formula & space group & system & functional & remark & result \\
\hline
HfSn2S6 & - & 2D sheet & r2SCAN meta-GGA & - & electron affinity 5.56 eV \\
hexagonal UCoAl & #189 & +0.75% biaxial strain in the (0001) plane & DFT (PBEsol) & doubtful & density of states within about 0.2 eV of the Fermi level 1.458 states/eV per atom; largest spin moment on one atom 0.992 μB; energy relative to the unstrained cell 1.114 meV/atom \\
tetragonal VCu & #123 & on the lattice of VPt & r2SCAN meta-GGA & - & density of states within about 0.2 eV of the Fermi level 1.237 states/eV per atom; mean Fermi velocity 3.324 10⁵ m/s \\
monoclinic C2H6Zn & #14 & at 2 GPa & HSE06+D3(BJ) & - & calculated smallest direct gap 5.503 eV \\
trigonal Na2BeGeAs2 & #156 & - & DFT-LDA & - & calculated smallest direct gap 1.088 eV \\
tetragonal SrMg2Ir4Si4 & #121 & at 5 GPa & MS0 & - & density of states within about 0.4 eV of the Fermi level 0.378 states/eV per atom \\
hexagonal BaSrRu2O6 & #194 & at 6 GPa & PET-OMAD-S (machine-learned potential) & - & volume 12.3 Å³ per atom \\
tetragonal zircon BiVO4 & I41/amd & - & TASK & - & calculated smallest direct gap 3.233 eV \\